Computed values

1. beta-gallium oxide, S replacing O, on the O site with 3 Ga neighbours at a mean 1.91 Å, net spin 0 μB at charge +4 and 1 μB at charge +3, in a metastable form at charge +4: r²SCAN (remark: it has rearranged away from the named sites; the same atoms are lower as another defect; one charge is never the lowest (negative U); the carrier changes its orbital on the way; the host also self-traps holes; from an extrapolated curve; such barriers missed their lab check, and real ones can be far lower) classical capture barrier from the configuration-coordinate curves (hole capture at charge +3) 0.66 eV, Marcus capture barrier (hole capture at charge +3) 0.51 eV
2. monoclinic HfO2 (space group P21/c), S on O's site next to interstitial H, on the O site with 3 Hf neighbours at a mean 2.08 Å, net spin 0 μB at charge +3 and 1 μB at charge +2: r²SCAN (remark: it has rearranged away from the named sites; one charge is never the lowest (negative U); from an extrapolated curve; such barriers missed their lab check, and real ones can be far lower) classical capture barrier from the configuration-coordinate curves (electron capture at charge +3) 0.24 eV
3. bixbyite indium oxide, Re replacing In, on the In site with 6 O neighbours at a mean 2.19 Å, net spin 1 μB at charge +3 and 2 μB at charge +2: r²SCAN (remark: from an extrapolated curve; such barriers missed their lab check, and real ones can be far lower) classical capture barrier from the configuration-coordinate curves (electron capture at charge +3) 0.01 eV, Marcus capture barrier (electron capture at charge +3) 0.01 eV
4. boron nitride (BN) (space group F-43m, cubic), interstitial N, net spin 1 μB at charge 0 and 0 μB at charge -1: DD-r²SCAN (remark: such barriers missed their lab check, and real ones can be far lower) classical capture barrier from the configuration-coordinate curves (electron capture at charge 0) 1.65 eV, Marcus capture barrier (electron capture at charge 0) 1.87 eV